Calculated properties

Calculations on ordered WSe1.75Te0.25 (P3m1, no. 156) (-1.5% (0001) biaxial strain) with PBE+D3(BJ) yield a lattice constant a of 3.257 Å, a c of 25.98 Å, a mass density of 9.850 g/cm^3, a mean nearest-neighbor separation of 2.545 Å, a shortest Se–X distance (X in the first shell) of 2.524 Å and a longest Se–X distance (X = first-shell neighbor) of 2.532 Å.